When weberite-type La3TaO7 is calculated with MACE-MPA-0 (machine-learned potential), the ΔE_f is -3.56 eV/atom.